{"compound": "NiFe2", "space_group": "P-3m1", "system": "biaxial ε_∥ = +2%, (0001) plane", "method": "DFT-PBE", "net magnetization [Bohr magnetons per atom]": 1.97}